According to r²SCAN+rVV10, the (0001) surface of Co3Ga4 (space group R-3m) (6.4 Å film) has an E_vac − EF of 4.71 eV.
According to DFT-r2SCAN, hexagonal Co₂Nb (space group P6₃/mmc) (remark: doubtful: it includes the strain energy of another functional's geometry) has a formation energy per atom of -0.05 eV atom⁻¹. As measured, Co2Nb (Fd-3m) has a formation enthalpy of -13.7 kcal/mol (298 K).
At the r²SCAN+SOC level, a substitutional mercury impurity at the gallium site (site 4 of 6) in monoclinic AlGa₃N₃As (space group Pm) (1 in 12) (remark: doubtful: it includes the strain energy of another functional's geometry) shows a substitutional energy of 1.37 eV.
According to DFT-r2SCAN, an orthorhombic FeNbGe(0 1 0) slab (space group Pnma) (9.5 Å film) (remark: doubtful: the reference from which the result counts may be unsound) has an E_surf of 1.69 J m-2.
At the r²SCAN+rVV10 level, a substitutional cobalt impurity at the iron site (next to 8 Fe) in rhombohedral Fe₆Si (space group R3̄m) (1 in 24) (remark: doubtful: it includes the strain energy of another functional's geometry) shows a substitutional energy of -0.18 eV.
At the DFT-HSE06 level, trigonal Ga₂Cu₂LaMg (space group P3̄m1) shows a calculated energy gap of 0.00 eV.
According to DFT-r2SCAN, Ta4W5 (space group P-3m1) has a mean atomic volume of 16.7 Å³ per atom.
At the DFT-HSE06 level, trigonal In₇Mg₂ (space group P3̄1m) shows a calculated energy gap of 0.00 eV.
According to HSEsol, a neutral vacancy on the carbon sublattice (5-fold site) in orthorhombic ordered Cs₀.₅Na₀.₅C (space group Pbcm) (32-atom cell) (remark: doubtful: differences from other cells or methods may come from unequal k-meshes, smearings or other settings) has a largest single-site spin moment (m_max) of 1.439 μB.
According to DFT-HSE06, a tetragonal MnBaP(1 0 0) slab (space group P4/nmm) (9.4 Å film) has a calculated energy gap of 0.00 eV.
According to MACE-MPA-0 (machine-learned potential), an orthorhombic VScSb(0 0 1) slab (space group Pnma) (12.6 Å film) has an E_surf of 1.40 J m-2.
At the DFT-PBEsol level, neutral interstitial zinc in tetragonal ZnScY₂ (space group P4mm) (32-atom cell) shows an electronic density of states near the Fermi level (within about 0.4 eV) of 1.196 states/eV per atom.
According to DFT-HSE06, a tetragonal ScLa₄(1 1 0) slab (space group I4/mmm) (5.1 Å film) has an electronic density of states near the Fermi level (within about 0.2 eV) of 1.371 states/eV per atom.
According to Stillinger-Weber (force field), an orthorhombic Zn₄HgS₃Se₂(1 0 0) slab (space group Imm2) (7.9 Å film) has an E_surf of 0.96 J m-2.
According to DFT-r2SCAN, a substitutional gold impurity at the titanium site in LiNbO3-type TiMgO₃ (space group R3c) (1 in 8) has a lattice parameter a of 5.091 Å, a c of 13.79 Å, an average distance from the impurity site to the 3 nearest atoms of 2.062 Å and a per-atom volume change ΔV/V0 of 1.244 %.
According to DFT-r2SCAN, S substituting for O (site 7 of 8) in CaLa3Ti4O12 (space group Pm) (1 in 24) has an electronic density of states near the Fermi level (within about 0.4 eV) of 0.394 states/eV per atom.